First-principles data

* Cs2BaZnCdS4 (Cm): HSE06 E_mix (ref. Cs2BaZn2S4 and Cs2BaCd2S4, both C2/m) 8.670 meV per atom